Simulation summary

Crystal & Method & Remark & Result \\
\hline
Co2FeSi(111) (Fm-3m) grown on Rb2PbCl6(111) (Fm-3m) & r2SCAN+rVV10 & this method failed a lab check: work of separation & work of separation per unit area 2.50 J/m2 \\
P4/nmm LaOF(100) on P4mm BaTiO3(100), fit 3 & r2SCAN+rVV10 & - & work of separation per unit area 2.11 J/m2; shortest nearest-neighbor distance across the interface 1.83 Å; interface dipole barrier -1.69 eV \\
WSe2(0001) (P6_3/mmc) grown on MgAl2C2(0001) (P-3m1) & r2SCAN+rVV10 & - & work of separation per unit area 0.623 J/m2; shortest nearest-neighbor distance across the interface 2.73 Å; interface dipole barrier 0.124 eV \\
GaSb(110) (F-43m) grown on ZnCr2O4(110) (Fd-3m) & r2SCAN+rVV10 & - & work of separation per unit area 1.37 J/m2; shortest nearest-neighbor distance across the interface 1.89 Å; interface dipole barrier -0.334 eV \\
CoF2(110) (P4_2/mnm) grown on KAs(001) (P2_12_12_1) & r2SCAN+rVV10 & - & work of separation per unit area 0.732 J/m2; shortest nearest-neighbor distance across the interface 2.49 Å; interface dipole barrier 3.06 eV \\
P63/mmc Sm(0001) on Pmmn Ag3Sn(001) & r2SCAN+rVV10 & - & work of separation per unit area 2.46 J/m2; shortest nearest-neighbor distance across the interface 3.05 Å; CPD -0.969 eV \\
P41212 Ti5Si4(100) on R-3m RbErS2(0001) & r2SCAN+rVV10 & this method failed a lab check: work of separation & work of separation per unit area 0.251 J/m2 \\
Nb4AlC3(0001) (P6_3/mmc) grown on Cu(111) (Fm-3m) & r2SCAN+rVV10 & - & work of separation per unit area 4.16 J/m2; shortest nearest-neighbor distance across the interface 2.52 Å; CPD -0.285 eV \\
NbSe2(0001) (P6_3/mmc) grown on MoTe2(0001) (P6_3/mmc) & r2SCAN+rVV10 & this method failed a lab check: work of separation & work of separation per unit area 0.403 J/m2 \\
MgPdF6(0001) (R-3) grown on SrGeTeO6(0001) (P312) & r2SCAN+rVV10 & - & work of separation per unit area 1.66 J/m2; shortest nearest-neighbor distance across the interface 2.17 Å; interface dipole barrier 5.60 eV \\
Ag(100) (Fm-3m) grown on LaCuOSe(102) (P4/nmm) & r2SCAN+rVV10 & this method failed a lab check: work of separation & work of separation per unit area 1.04 J/m2 \\
F-43m AlSb(110) on F-43m ScPtSb(110) & r2SCAN+rVV10 & - & work of separation per unit area 1.83 J/m2; shortest nearest-neighbor distance across the interface 2.70 Å; interface dipole barrier -0.0180 eV \\
R-3m Ba3Nb2O8(0001) on R-3m Cs2O(0001) & r2SCAN+rVV10 & - & work of separation per unit area 0.444 J/m2; shortest nearest-neighbor distance across the interface 2.49 Å; interface dipole barrier 0.884 eV \\
Pm-3m AuZn(100) on Fm-3m CaO(100), fit 2 & r2SCAN+rVV10 & this method failed a lab check: work of separation & work of separation per unit area 1.14 J/m2 \\
KLuS2(10-14) (R-3m) grown on WSe2(0001) (P6_3/mmc), fit 2 & r2SCAN+rVV10 & - & work of separation per unit area 0.325 J/m2; shortest nearest-neighbor distance across the interface 3.46 Å; interface dipole barrier -0.169 eV \\
TlCl(110) (Pm-3m) grown on La2SiO5(010) (P2_1/c) & r2SCAN+rVV10 & - & work of separation per unit area 0.794 J/m2; shortest nearest-neighbor distance across the interface 2.42 Å; interface dipole barrier 0.296 eV \\
P42/mnm TaO2(100) on Fm-3m Cu(110), fit 3 & r2SCAN+rVV10 & - & work of separation per unit area 0.925 J/m2; shortest nearest-neighbor distance across the interface 1.93 Å; CPD -0.130 eV \\
Pt(100) (Fm-3m) grown on CoS2(100) (Pa-3) & r2SCAN+rVV10 & - & work of separation per unit area 2.39 J/m2; shortest nearest-neighbor distance across the interface 2.21 Å; CPD 1.05 eV \\
TiN(100) (Fm-3m) grown on La2O2Te(103) (I4/mmm) & r2SCAN+rVV10 & this method failed a lab check: work of separation & work of separation per unit area 0.938 J/m2 \\
CoAl(110)–TiO2-ended cubic perovskite-type SrTiO3(001) interface & r2SCAN+rVV10 & this method failed a lab check: a work of adhesion's change between two substrates & interface separation energy 1.50 J/m2; interfacial work of adhesion (bounded above by 2γ of the metal) 1.50 J/m2; Young's contact angle 116 ° \\
LaBi(100) (Fm-3m) grown on NbPd3(101) (I4/mmm) & r2SCAN+rVV10 & - & work of separation per unit area 2.23 J/m2; shortest nearest-neighbor distance across the interface 2.71 Å; CPD -0.739 eV \\
LiGa(100) (Fd-3m) grown on Cu2CdSiTe4(001) (I-42m) & r2SCAN+rVV10 & this method failed a lab check: work of separation & work of separation per unit area 0.943 J/m2 \\
MgTl2Se4 bilayer & r2SCAN+rVV10 & this method failed a lab check: work of separation & separation energy per unit area 0.275 J/m2 \\
Fm-3m CaF2(110) on Pnma GdGaO3(001) & r2SCAN+rVV10 & - & work of separation per unit area 1.29 J/m2; shortest nearest-neighbor distance across the interface 2.23 Å; interface dipole barrier -1.55 eV \\